Relaxed structures from a DFT study of Ru on Al's site in Al7BN8 (Cm)

They can include metastable forms and reference structures, such as a clean host or a free molecule. Learned potentials proposed many of the starting structures, and made any amorphous part.

A periodic cell (Al41B6N48Ru, charge -2, net moment 1 μB), relaxed in HSE06:
96
Lattice="9.7657 0 0.0055 4.8829 -9.1373 0.0027 -0.0177 0 -10.5579" pbc="T T T"
Al 4.981 -0.032 -10.551
Al 4.921 -9.102 -10.532
Al 5.055 -6.107 -10.53
N 12.891 -6.112 -10.528
Al 4.87 -3.05 -10.545
N 7.998 -3.065 -10.508
Al 9.867 -3.05 -10.523
N 5.541 -7.616 -9.624
N 10.254 -7.59 -9.621
Al 12.213 -7.58 -9.628
Al 7.385 -4.666 -9.601
Al 2.491 -4.615 -9.648
N 10.375 -4.594 -9.632
N 5.478 -4.541 -9.635
N 5.511 -1.554 -9.628
Al 7.388 -1.566 -9.634
Al 2.486 -1.479 -9.649
N 10.367 -1.502 -9.631
Ru 7.732 -7.399 -9.476
Al 5.005 -7.606 -7.875
Al 4.963 -4.588 -7.859
Al 9.794 -4.571 -7.862
Al 4.948 -1.52 -7.858
Al 9.794 -7.644 -7.787
N 12.796 -7.487 -7.791
N 3.032 -4.725 -7.794
N 7.93 -1.618 -7.792
N 3.04 -1.457 -7.797
Al 9.843 -1.54 -7.849
N 7.899 -4.307 -7.733
N 7.951 -7.903 -7.472
Al 7.396 -6.108 -7.135
Al 12.275 -9.135 -6.97
N 5.54 -6.091 -6.991
N 10.593 -6.096 -7.01
B 12.219 -6.099 -7.006
Al 2.496 -3.075 -6.989
N 10.422 -3.062 -6.99
N 5.693 -3.037 -7.008
B 7.351 -3.025 -6.997
N 0.81 -0.025 -6.988
N 5.561 -0.026 -6.974
B 2.453 -0.024 -6.911
N 12.746 -6.105 -5.399
N 7.854 -3.01 -5.394
Al 4.884 -6.098 -5.291
N 7.998 -6.073 -5.313
Al 9.866 -6.094 -5.268
N 3.122 -3.069 -5.256
Al 9.748 -3.055 -5.279
Al 5 -3.041 -5.262
N 2.964 -0.075 -5.321
Al 4.861 -0.018 -5.268
Al 0.121 -0.013 -5.247
N 8.011 -0.001 -5.237
N 5.494 -7.595 -4.37
Al 7.382 -7.58 -4.414
N 10.372 -7.642 -4.366
Al 12.253 -7.646 -4.362
Al 2.494 -4.559 -4.37
N 5.479 -4.59 -4.372
Al 7.363 -4.587 -4.434
N 10.383 -4.553 -4.366
Al 2.473 -1.602 -4.336
N 10.355 -1.568 -4.338
N 5.491 -1.506 -4.338
Al 7.372 -1.489 -4.342
Al 4.964 -7.623 -2.589
Al 9.829 -7.606 -2.584
N 7.921 -7.493 -2.584
Al 4.952 -4.552 -2.589
N 7.914 -4.642 -2.627
Al 9.828 -4.583 -2.591
Al 4.941 -1.537 -2.561
Al 9.831 -1.516 -2.555
N 12.81 -7.75 -2.52
N 3.038 -4.452 -2.526
N 3.021 -1.694 -2.523
N 7.917 -1.388 -2.493
N 5.687 -6.081 -1.775
B 7.34 -6.03 -1.795
N 5.54 -9.134 -1.721
Al 7.382 -9.125 -1.716
N 10.611 -9.134 -1.737
N 10.444 -6.096 -1.732
Al 12.28 -6.1 -1.698
Al 7.388 -3.065 -1.682
N 10.585 -3.056 -1.726
B 2.458 -3.048 -1.71
N 5.544 -3.047 -1.71
B 7.349 -0.002 -1.716
N 7.889 -5.892 -0.412
N 12.757 -9.123 -0.106
N 2.982 -3.075 -0.127
N 3.184 -0.128 -0.076
Al 9.712 -6.051 -0.03

A periodic cell (Al41B6N48Ru, charge -3, net moment 2 μB), relaxed in HSE06 with forces of up to 0.11 eV/Å left:
96
Lattice="9.7657 0 0.0055 4.8829 -9.1373 0.0027 -0.0177 0 -10.5579" pbc="T T T"
Al 4.914 -9.131 -10.543
Al 5.053 -6.096 -10.508
Al 9.718 -6.106 -10.517
N 12.909 -6.069 -10.547
N 8.022 -3.069 -10.502
Al 9.887 -3.06 -10.517
Al 4.876 -3.027 -10.543
Al 5.032 -0.002 -10.531
Al 2.53 -1.525 -9.704
N 5.583 -1.546 -9.666
N 5.312 -7.645 -9.611
N 10.473 -7.614 -9.642
Al 12.357 -7.588 -9.639
Al 7.394 -4.654 -9.575
Al 2.507 -4.597 -9.646
N 10.396 -4.589 -9.621
N 5.476 -4.519 -9.622
Al 7.431 -1.556 -9.641
N 10.398 -1.504 -9.63
Ru 7.661 -7.317 -9.397
N 3.19 -1.848 -8.046
Al 9.772 -7.618 -7.877
Al 9.805 -4.567 -7.859
Al 4.976 -1.568 -7.912
Al 4.967 -7.561 -7.849
N 3.024 -4.805 -7.776
Al 4.949 -4.558 -7.849
N 7.976 -1.575 -7.786
Al 9.907 -1.508 -7.837
N 12.797 -7.487 -7.742
N 7.921 -4.257 -7.71
N 7.936 -7.867 -7.402
Al 7.391 -6.032 -7.137
Al 12.242 -9.122 -6.972
N 5.534 -6.055 -6.965
N 10.583 -6.101 -7.007
B 12.218 -6.122 -7.019
Al 2.512 -3.144 -7.02
N 10.435 -3.05 -6.977
N 5.745 -3.029 -6.989
B 7.368 -3.003 -6.975
N 5.519 -0.027 -7.014
N 5.704 -9.09 -6.911
B 7.198 -8.811 -6.648
N 12.741 -6.096 -5.368
N 7.867 -2.983 -5.37
Al 9.731 -9.12 -5.301
Al 4.873 -6.07 -5.27
Al 9.859 -6.082 -5.276
N 7.987 -6.04 -5.293
N 3.119 -3.049 -5.266
Al 4.998 -3.019 -5.268
Al 9.755 -3.041 -5.273
N 2.928 -0.002 -5.273
Al 4.956 -9.123 -5.19
N 12.861 -9.121 -5.223
N 10.357 -7.627 -4.364
N 5.482 -4.562 -4.359
Al 7.364 -4.554 -4.415
Al 2.489 -4.544 -4.374
N 10.377 -4.542 -4.357
N 5.468 -1.474 -4.35
N 5.484 -7.565 -4.336
Al 12.238 -7.624 -4.345
Al 7.371 -7.509 -4.339
Al 2.464 -1.583 -4.338
Al 7.353 -1.473 -4.333
N 10.352 -1.548 -4.332
Al 4.961 -7.606 -2.553
Al 9.839 -7.596 -2.568
N 7.915 -4.635 -2.609
Al 9.826 -4.586 -2.573
Al 4.952 -4.542 -2.577
Al 4.942 -1.521 -2.561
N 12.812 -7.739 -2.513
N 7.932 -7.47 -2.548
N 3.038 -4.448 -2.547
N 3.028 -1.669 -2.535
Al 9.84 -1.514 -2.547
N 7.924 -1.39 -2.502
N 5.702 -6.065 -1.75
B 7.355 -6.01 -1.756
N 5.563 -9.129 -1.721
Al 7.408 -9.108 -1.682
N 10.619 -9.129 -1.747
N 10.442 -6.091 -1.712
Al 12.274 -6.085 -1.69
B 2.473 -3.062 -1.722
Al 7.396 -3.056 -1.668
N 10.587 -3.054 -1.731
N 5.552 -3.036 -1.716
B 7.357 -0.009 -1.703
N 7.918 -5.88 -0.383
N 2.99 -3.087 -0.211
N 7.907 -0.016 -0.158
N 3.22 -0.09 -0.039

A periodic cell (Al41B6N48Ru, charge -4, net moment 1 μB), relaxed in HSE06 with forces of up to 0.21 eV/Å left:
96
Lattice="9.7657 0 0.0055 4.8829 -9.1373 0.0027 -0.0177 0 -10.5579" pbc="T T T"
Al 9.889 -9.126 -10.532
Al 9.668 -6.15 -10.485
Al 5.041 -6.087 -10.533
N 12.892 -6.058 -10.54
N 7.983 -3.079 -10.493
Al 9.847 -3.083 -10.526
Al 4.866 -3.038 -10.536
N 5.265 -7.644 -9.663
N 10.362 -1.52 -9.671
Al 2.482 -1.443 -9.733
N 10.483 -7.633 -9.621
Al 12.364 -7.585 -9.635
Al 7.375 -4.71 -9.556
Al 2.468 -4.605 -9.635
N 10.358 -4.607 -9.617
N 5.468 -4.527 -9.622
Al 7.371 -1.567 -9.649
N 5.505 -1.543 -9.626
Ru 7.582 -7.399 -9.296
Al 4.99 -7.554 -7.89
Al 9.766 -4.575 -7.855
Al 4.947 -1.46 -7.857
Al 9.805 -1.533 -7.898
N 3.018 -1.414 -7.902
Al 9.779 -7.602 -7.848
N 3.032 -4.673 -7.787
Al 4.961 -4.558 -7.848
N 7.911 -1.571 -7.807
N 12.803 -7.429 -7.742
N 7.882 -4.25 -7.709
B 7.221 -9.097 -7.555
N 7.998 -7.944 -7.261
Al 7.399 -6.113 -7.142
N 0.803 -0.013 -7.099
Al 12.27 -9.084 -6.959
N 5.529 -6.054 -6.967
N 10.602 -6.069 -6.994
B 12.22 -6.079 -6.994
Al 2.485 -3.013 -7
N 5.674 -2.994 -7.004
B 7.344 -2.985 -6.994
N 10.413 -3.034 -7.007
N 10.436 -9.126 -6.937
N 12.765 -6.06 -5.381
N 7.871 -2.973 -5.402
Al 5.108 -9.123 -5.285
Al 4.895 -6.058 -5.275
Al 9.881 -6.072 -5.26
N 8.014 -6.023 -5.291
N 3.126 -3.019 -5.261
Al 5.011 -2.999 -5.253
Al 9.762 -3.033 -5.286
Al 9.744 -9.108 -5.195
N 12.96 -9.107 -5.242
N 3.122 -0.009 -4.738
N 5.507 -7.557 -4.369
Al 12.301 -7.616 -4.355
Al 2.505 -4.525 -4.367
N 5.494 -4.55 -4.361
Al 7.383 -4.542 -4.418
N 10.396 -4.522 -4.355
N 10.44 -7.583 -4.34
Al 7.408 -7.511 -4.333
N 10.376 -1.554 -4.348
N 5.556 -1.499 -4.326
Al 7.415 -1.456 -4.347
Al 2.5 -1.586 -4.244
Al 4.975 -7.606 -2.585
Al 9.833 -7.578 -2.576
N 7.934 -4.588 -2.615
Al 9.83 -4.584 -2.569
Al 4.962 -4.542 -2.576
Al 4.941 -1.524 -2.566
Al 9.85 -1.517 -2.564
N 12.828 -7.736 -2.51
N 7.918 -7.37 -2.505
N 3.046 -4.461 -2.53
N 7.939 -1.381 -2.498
N 3.024 -1.76 -2.447
N 5.572 -9.13 -1.751
N 5.691 -6.067 -1.763
Al 7.419 -9.088 -1.746
N 10.611 -9.126 -1.748
B 7.367 -6.071 -1.731
N 10.433 -6.087 -1.684
Al 12.266 -6.091 -1.686
Al 7.395 -3.051 -1.673
N 10.585 -3.058 -1.717
B 2.474 -3.044 -1.679
N 5.549 -3.033 -1.699
B 7.353 -0.009 -1.713
N 7.882 -5.919 -0.348
N 7.881 -0.031 -0.163
N 2.979 -3.079 -0.118
N 3.212 -0.08 -0.102
Al 0.025 -0.001 -0.025

A periodic cell (Al41B6N48Ru, charge +5), relaxed in HSE06 with forces of up to 0.41 eV/Å left:
96
Lattice="9.7657 0 0.0055 4.8829 -9.1373 0.0027 -0.0177 0 -10.5579" pbc="T T T"
N 8.016 -9.063 -10.486
Al 10.056 -9.135 -10.547
Al 9.935 -6.068 -10.513
N 12.939 -6.097 -10.542
Al 9.892 -3.054 -10.531
N 8.013 -3.047 -10.541
N 7.909 -6.107 -10.382
N 5.64 -7.615 -9.615
Ru 7.46 -7.582 -9.607
N 10.435 -7.588 -9.632
Al 12.329 -7.59 -9.641
Al 2.52 -4.605 -9.62
N 10.397 -4.575 -9.601
N 5.501 -4.539 -9.635
Al 2.443 -1.559 -9.568
Al 7.356 -1.557 -9.63
N 5.452 -1.542 -9.62
N 10.357 -1.482 -9.612
Al 7.343 -4.377 -9.511
N 8.011 -7.476 -7.984
Al 10.091 -7.574 -7.839
N 12.83 -7.551 -7.806
N 3.043 -4.732 -7.776
Al 4.936 -4.589 -7.845
Al 9.85 -4.545 -7.827
N 7.935 -4.366 -7.756
N 7.878 -1.671 -7.789
Al 9.775 -1.587 -7.841
Al 4.945 -1.522 -7.827
Al 4.941 -7.656 -7.726
N 2.992 -1.427 -7.729
N 10.396 -9.13 -6.993
N 5.554 -6.115 -6.999
N 10.627 -6.053 -6.984
N 5.692 -3.056 -7.012
N 10.421 -3.05 -6.967
B 7.32 -3.004 -6.964
N 0.84 -0.085 -6.976
Al 7.371 -0.041 -6.964
B 12.238 -6.031 -6.939
Al 7.352 -5.902 -6.929
Al 2.481 -3.132 -6.927
B 2.3 -0.45 -6.761
N 12.734 -6.102 -5.406
N 7.842 -3.037 -5.404
N 2.938 -0.094 -5.43
Al 4.857 -6.098 -5.262
N 8.012 -6.116 -5.275
Al 4.996 -3.057 -5.251
Al 9.744 -3.058 -5.254
Al 4.865 -0.033 -5.275
Al 9.892 -6.098 -5.241
N 3.122 -3.078 -5.223
Al 0.074 -0.044 -5.204
N 7.989 -0.019 -5.249
Al 7.333 -7.628 -4.469
N 10.337 -7.659 -4.369
Al 12.223 -7.663 -4.381
N 5.472 -7.614 -4.377
N 5.494 -4.608 -4.37
Al 7.366 -4.584 -4.411
N 5.47 -1.513 -4.352
Al 7.347 -1.501 -4.352
Al 2.47 -4.559 -4.345
N 10.357 -4.559 -4.341
Al 2.474 -1.631 -4.301
N 10.369 -1.572 -4.324
Al 4.902 -7.658 -2.616
Al 9.835 -7.596 -2.599
N 7.875 -7.452 -2.579
Al 9.836 -4.593 -2.577
Al 4.916 -4.518 -2.618
Al 4.953 -1.542 -2.578
Al 9.813 -1.536 -2.567
N 12.771 -7.765 -2.525
N 7.882 -4.764 -2.548
N 3.014 -4.432 -2.494
N 3.029 -1.647 -2.463
N 7.901 -1.396 -2.502
B 7.212 -6.098 -2.207
Al 7.342 -9.123 -1.787
N 10.574 -9.132 -1.757
N 5.736 -6.104 -1.817
B 7.333 -0.008 -1.776
N 5.53 -9.131 -1.704
N 10.407 -6.101 -1.693
Al 12.266 -6.103 -1.715
B 2.431 -3.056 -1.702
N 5.528 -3.055 -1.709
Al 7.356 -3.061 -1.704
N 10.576 -3.056 -1.718
Al 5.037 -5.997 -0.069
N 2.971 -3.03 -0.092
N 7.85 -0.007 -0.116
Al 4.868 -3.027 -0.007
Al 9.714 -0.088 -0.041

A periodic cell (Al41B6N48Ru, charge -5), relaxed in HSE06 with forces of up to 0.25 eV/Å left:
96
Lattice="9.7657 0 0.0055 4.8829 -9.1373 0.0027 -0.0177 0 -10.5579" pbc="T T T"
Al 9.925 -9.097 -10.514
Al 5.069 -6.092 -10.526
N 7.984 -3.093 -10.491
Al 9.848 -3.104 -10.523
Al 4.864 -3.039 -10.536
Al 9.66 -6.222 -10.406
N 5.043 -7.686 -9.666
Al 12.543 -7.591 -9.652
Al 7.363 -1.577 -9.658
N 10.375 -1.535 -9.672
Al 2.496 -1.429 -9.734
N 10.672 -7.656 -9.647
Al 2.467 -4.606 -9.638
N 10.365 -4.614 -9.617
N 5.471 -4.521 -9.618
N 5.5 -1.549 -9.628
Al 7.379 -4.734 -9.537
Ru 7.597 -7.321 -9.26
Al 9.726 -7.576 -7.969
Al 5.029 -7.54 -7.874
Al 9.759 -4.593 -7.861
Al 9.796 -1.537 -7.903
N 3.01 -1.405 -7.896
Al 4.942 -1.444 -7.861
N 3.037 -4.656 -7.79
Al 4.96 -4.545 -7.846
N 7.905 -1.55 -7.813
N 12.836 -7.399 -7.699
N 7.881 -4.223 -7.699
B 7.207 -9.094 -7.518
N 7.957 -7.946 -7.207
Al 7.397 -6.105 -7.145
N 0.788 -0.025 -7.091
N 10.418 -9.098 -6.966
Al 12.252 -9.049 -6.974
N 10.61 -6.073 -7.001
B 12.217 -6.091 -6.998
Al 2.479 -3.012 -7.004
N 5.668 -2.978 -7.002
B 7.343 -2.972 -6.996
N 10.407 -3.036 -7.01
N 5.527 -6.027 -6.947
N 12.763 -6.052 -5.353
N 7.868 -2.966 -5.401
Al 5.088 -9.123 -5.285
Al 4.885 -6.052 -5.264
Al 9.884 -6.077 -5.277
N 8.017 -6.012 -5.286
N 3.118 -3.018 -5.26
Al 5.004 -2.995 -5.254
Al 9.758 -3.037 -5.29
Al 9.734 -9.092 -5.225
N 12.944 -9.105 -5.246
N 3.123 -0.011 -4.726
N 5.505 -7.558 -4.371
Al 12.294 -7.613 -4.352
Al 2.495 -4.521 -4.36
N 5.491 -4.543 -4.352
Al 7.381 -4.537 -4.416
N 10.387 -4.524 -4.352
N 10.374 -1.555 -4.354
Al 7.402 -1.455 -4.357
N 10.434 -7.582 -4.342
Al 7.408 -7.509 -4.344
N 5.544 -1.491 -4.337
Al 2.497 -1.584 -4.239
Al 4.973 -7.613 -2.585
Al 9.834 -7.582 -2.572
N 7.933 -4.592 -2.616
Al 9.826 -4.601 -2.556
Al 4.955 -4.547 -2.569
Al 4.94 -1.524 -2.571
Al 9.848 -1.528 -2.572
N 12.83 -7.738 -2.513
N 7.917 -7.373 -2.51
N 3.039 -4.457 -2.529
N 7.937 -1.402 -2.521
N 3.023 -1.76 -2.442
N 5.694 -6.077 -1.766
N 0.702 -0.003 -1.764
N 5.728 -0.001 -1.76
Al 7.434 -9.082 -1.733
B 7.368 -6.079 -1.729
N 10.421 -6.099 -1.667
Al 12.254 -6.095 -1.676
Al 7.395 -3.062 -1.67
N 10.582 -3.062 -1.718
B 2.474 -3.044 -1.674
N 5.547 -3.036 -1.7
B 7.353 -0.039 -1.712
N 7.872 -5.925 -0.35
N 7.894 -0.096 -0.216
N 2.979 -3.066 -0.118
N 3.237 -0.057 -0.088
N 12.944 -6.012 -0.008
Al 9.779 -0.051 -0.046

A periodic cell (Al41B6N48Ru, charge +1, net moment 2 μB), relaxed in HSE06 with forces of up to 0.11 eV/Å left:
96
Lattice="9.7657 0 0.0055 4.8829 -9.1373 0.0027 -0.0177 0 -10.5579" pbc="T T T"
N 12.894 -6.099 -10.526
N 8.019 -3.034 -10.546
Al 9.897 -3.032 -10.538
N 5.558 -7.614 -9.627
N 10.268 -7.573 -9.626
Al 12.223 -7.573 -9.636
Ru 7.556 -7.534 -9.568
Al 2.494 -4.596 -9.644
N 10.373 -4.586 -9.639
N 5.488 -4.539 -9.64
Al 7.36 -4.494 -9.648
Al 7.378 -1.553 -9.641
Al 2.467 -1.492 -9.618
N 5.494 -1.549 -9.634
N 10.362 -1.482 -9.625
Al 4.952 -4.587 -7.856
Al 9.837 -4.567 -7.859
Al 4.951 -1.523 -7.855
Al 4.959 -7.619 -7.834
Al 9.869 -7.635 -7.803
N 12.797 -7.502 -7.809
N 3.033 -4.715 -7.796
N 7.92 -4.467 -7.816
N 7.911 -1.672 -7.795
Al 9.829 -1.549 -7.844
N 3.03 -1.412 -7.782
N 7.914 -7.852 -7.662
N 5.543 -6.101 -6.994
Al 7.372 -6.072 -6.952
N 10.594 -6.093 -7.01
B 12.224 -6.083 -6.989
Al 2.495 -3.065 -6.973
N 5.707 -3.053 -7.018
N 10.422 -3.06 -6.994
B 7.327 -3.034 -6.992
N 0.816 -0.023 -7
N 5.548 -0.019 -6.984
Al 7.388 -0.019 -6.976
B 2.437 -0.066 -6.935
N 12.739 -6.098 -5.409
N 7.855 -3.049 -5.419
N 2.97 -0.034 -5.375
Al 4.871 -6.097 -5.276
N 8.023 -6.099 -5.253
N 3.133 -3.053 -5.251
Al 5.009 -3.051 -5.26
Al 9.757 -3.051 -5.279
Al 4.874 -0.017 -5.267
N 8.016 -0.006 -5.255
Al 9.902 -6.092 -5.249
Al 0.124 -0.012 -5.246
Al 12.257 -7.653 -4.371
N 5.493 -7.594 -4.362
Al 7.372 -7.593 -4.374
N 10.376 -7.647 -4.362
N 5.491 -4.599 -4.366
Al 7.37 -4.597 -4.384
Al 2.496 -4.541 -4.367
N 10.382 -4.544 -4.36
N 5.497 -1.509 -4.355
Al 7.377 -1.494 -4.366
Al 2.486 -1.578 -4.348
N 10.37 -1.56 -4.345
Al 4.952 -7.621 -2.589
Al 9.842 -7.598 -2.588
N 7.92 -4.678 -2.555
Al 9.845 -4.568 -2.59
Al 4.953 -4.543 -2.59
Al 4.96 -1.534 -2.581
Al 9.838 -1.507 -2.57
N 12.802 -7.746 -2.52
N 7.92 -7.475 -2.537
N 3.038 -4.429 -2.515
N 3.039 -1.648 -2.501
N 7.922 -1.377 -2.515
N 5.705 -6.08 -1.762
B 7.33 -6.06 -1.802
N 5.541 -9.125 -1.71
Al 7.371 -9.117 -1.726
N 10.606 -9.129 -1.746
B 12.229 -9.128 -1.742
N 10.44 -6.085 -1.73
Al 12.281 -6.088 -1.707
B 2.457 -3.039 -1.719
N 5.548 -3.04 -1.714
Al 7.386 -3.034 -1.713
N 10.598 -3.04 -1.732
N 7.864 -6.029 -0.276
N 12.743 -9.117 -0.103
N 2.982 -3.033 -0.116
Al 4.893 -9.128 0.003
Al 5.032 -6.072 -0.001
Al 9.789 -6.048 -0.032
Al 4.882 -3.04 -0.004
N 3.175 -0.019 0.002
Al 5.071 -0.018 0.001

A periodic cell (Al41B6N48Ru, charge +1), relaxed in HSE06 with forces of up to 0.23 eV/Å left:
96
Lattice="9.7657 0 0.0055 4.8829 -9.1373 0.0027 -0.0177 0 -10.5579" pbc="T T T"
Al 5.008 -6.08 -10.547
N 12.892 -6.099 -10.528
N 8.013 -3.04 -10.536
Al 9.888 -3.046 -10.539
Ru 7.538 -7.658 -9.631
N 5.523 -7.631 -9.642
N 10.298 -7.59 -9.633
Al 12.235 -7.577 -9.636
Al 2.494 -4.604 -9.641
N 10.377 -4.589 -9.631
N 5.481 -4.54 -9.634
Al 7.353 -4.497 -9.625
N 5.498 -1.559 -9.631
Al 7.38 -1.557 -9.634
Al 2.459 -1.536 -9.631
N 10.358 -1.493 -9.632
Al 4.946 -4.58 -7.853
Al 9.838 -4.555 -7.853
Al 4.953 -1.515 -7.854
Al 4.955 -7.605 -7.849
Al 9.876 -7.619 -7.817
N 12.797 -7.492 -7.804
N 3.03 -4.705 -7.794
N 7.921 -4.446 -7.801
N 7.912 -1.665 -7.789
Al 9.829 -1.537 -7.847
N 3.029 -1.394 -7.801
N 7.937 -7.757 -7.705
N 5.538 -6.091 -6.993
Al 7.367 -6.051 -6.952
N 10.598 -6.081 -7.007
B 12.224 -6.076 -6.985
Al 2.495 -3.053 -6.979
N 5.707 -3.046 -7.014
B 7.328 -3.026 -6.983
N 10.423 -3.045 -6.991
N 0.819 -0.002 -7.015
B 2.435 -0.027 -6.971
N 5.548 -0.008 -6.991
Al 7.388 -0.007 -6.979
N 12.74 -6.09 -5.404
N 7.855 -3.044 -5.406
N 2.974 -0.006 -5.407
N 12.901 -9.136 -5.253
Al 4.873 -6.091 -5.276
N 3.136 -3.046 -5.259
Al 5.014 -3.045 -5.258
Al 9.756 -3.043 -5.277
Al 0.126 0 -5.255
Al 4.878 -0.005 -5.277
N 8.022 -6.088 -5.245
Al 9.901 -6.086 -5.249
N 5.495 -7.588 -4.359
Al 7.375 -7.582 -4.371
N 10.375 -7.641 -4.36
Al 12.257 -7.648 -4.369
N 5.494 -4.593 -4.359
Al 7.373 -4.596 -4.363
Al 2.493 -4.534 -4.368
N 10.377 -4.537 -4.355
Al 2.491 -1.565 -4.371
N 5.494 -1.498 -4.359
Al 7.376 -1.487 -4.367
N 10.377 -1.548 -4.353
Al 4.953 -7.625 -2.584
Al 9.843 -7.601 -2.584
Al 4.954 -4.551 -2.584
Al 9.846 -4.579 -2.58
Al 4.962 -1.54 -2.586
Al 9.837 -1.515 -2.578
N 12.803 -7.751 -2.518
N 7.919 -7.486 -2.517
N 7.921 -4.7 -2.514
N 3.037 -4.436 -2.518
N 3.039 -1.659 -2.519
N 7.922 -1.387 -2.517
N 10.607 -9.136 -1.755
B 7.324 -6.078 -1.753
Al 2.482 -0.009 -1.754
N 5.539 -9.136 -1.714
B 12.23 -9.135 -1.747
N 5.705 -6.088 -1.746
N 10.437 -6.093 -1.719
Al 12.277 -6.094 -1.704
B 2.454 -3.051 -1.73
N 5.546 -3.045 -1.714
Al 7.385 -3.041 -1.702
N 10.596 -3.045 -1.735
N 7.875 -6.025 -0.176
N 12.735 -9.128 -0.111
N 2.982 -3.049 -0.129
Al 9.788 -6.062 -0.011
Al 4.883 -3.046 -0.001
N 3.188 -0.066 -0.019
Al 5.098 -0.03 -0.004
Al 9.76 -0.001 0

A periodic cell (Al41B6N48Ru, charge -3), relaxed in HSE06 with forces of up to 0.13 eV/Å left:
96
Lattice="9.7657 0 0.0055 4.8829 -9.1373 0.0027 -0.0177 0 -10.5579" pbc="T T T"
Al 4.961 -9.067 -10.508
Al 5.075 -6.087 -10.517
N 12.906 -6.099 -10.522
N 8.025 -3.055 -10.504
Al 4.88 -3.02 -10.536
Al 9.887 -3.035 -10.513
Al 4.978 -0.009 -10.531
Al 2.521 -1.524 -9.694
N 5.587 -1.526 -9.663
N 5.565 -7.582 -9.594
N 10.268 -7.567 -9.613
Al 12.215 -7.565 -9.621
Al 7.407 -4.68 -9.586
Al 2.518 -4.591 -9.641
N 10.405 -4.572 -9.627
N 5.479 -4.517 -9.624
Al 7.439 -1.544 -9.637
N 10.387 -1.479 -9.62
Ru 7.803 -7.271 -9.399
N 3.199 -1.883 -8.054
Al 4.996 -7.575 -7.865
Al 9.788 -4.585 -7.867
Al 4.975 -1.577 -7.908
Al 9.749 -7.644 -7.787
N 12.798 -7.507 -7.779
N 3.03 -4.821 -7.772
Al 4.963 -4.565 -7.848
N 7.974 -1.584 -7.783
Al 9.898 -1.527 -7.828
N 7.912 -4.257 -7.71
N 7.937 -7.963 -7.398
Al 7.416 -6.08 -7.189
N 5.55 -6.073 -6.979
N 10.593 -6.112 -7
B 12.225 -6.125 -7.016
Al 2.511 -3.162 -7.019
N 10.434 -3.07 -6.979
N 5.746 -3.033 -6.986
B 7.368 -3.007 -6.977
N 5.535 -0.048 -6.992
Al 7.373 0 -6.971
N 5.691 -9.117 -6.904
B 7.194 -8.86 -6.63
N 12.749 -6.108 -5.379
N 7.866 -2.98 -5.374
Al 4.884 -6.079 -5.285
N 7.993 -6.054 -5.318
Al 9.86 -6.083 -5.27
N 3.117 -3.055 -5.264
Al 4.996 -3.019 -5.269
Al 9.754 -3.045 -5.275
Al 4.842 0 -5.286
Al 4.953 -9.133 -5.186
N 12.861 -9.124 -5.217
N 2.92 -0.025 -5.243
N 10.356 -7.633 -4.362
Al 7.369 -7.516 -4.355
Al 2.496 -4.554 -4.376
N 5.479 -4.567 -4.373
Al 7.362 -4.56 -4.448
N 10.386 -4.545 -4.363
N 5.482 -7.571 -4.343
Al 12.236 -7.629 -4.346
Al 2.455 -1.6 -4.323
N 10.342 -1.556 -4.32
N 5.471 -1.482 -4.335
Al 7.356 -1.477 -4.322
Al 4.954 -7.601 -2.564
Al 9.834 -7.588 -2.568
N 7.928 -7.463 -2.565
N 7.913 -4.615 -2.649
Al 9.824 -4.571 -2.587
Al 4.953 -4.533 -2.589
N 12.806 -7.734 -2.511
N 3.041 -4.448 -2.546
N 3.022 -1.671 -2.528
Al 4.938 -1.515 -2.549
Al 9.832 -1.502 -2.532
N 7.918 -1.37 -2.481
N 5.685 -6.059 -1.773
B 7.353 -6.001 -1.804
N 5.55 -9.112 -1.711
Al 7.396 -9.094 -1.685
N 10.616 -9.113 -1.726
B 12.241 -9.12 -1.691
N 10.452 -6.077 -1.726
Al 12.286 -6.08 -1.685
B 2.474 -3.055 -1.718
Al 7.395 -3.057 -1.668
N 5.55 -3.031 -1.712
N 10.585 -3.046 -1.728
N 7.899 -5.852 -0.452
N 2.991 -3.091 -0.209
N 12.791 -9.095 -0.107
N 3.192 -0.114 -0.052
Al 9.699 -6.027 -0.016
